Formula  System  Method  Remark  Solute-induced change in the work of separation per solute atom in the Rice-Wang model, lowest-energy site on either fracture surface (negative = embrittling) [eV]
substitutional Ru on the Ni sublattice at the Σ7 (321)/[-111] STGB in CsCl-type NiAl  areal solute density 1/0.92 nm⁻²  RPBE  not checked against measurements  0.05